| crystal | symmetry | method | atomic volume [A^3/atom] |
|---|---|---|---|
| trigonal ordered In0.5Ga0.5P0.5As0.5 | P3m1, trigonal | r²SCAN | 24 |